First-principles data

According to r2SCAN+rVV10 with HSE06 band edges, P63mc MgTe(10-10) on P21/m PbTi3O7(001), fit 2 has a valence offset (film less substrate) of 0.934 eV and a conduction offset (film less substrate) of 0.760 eV.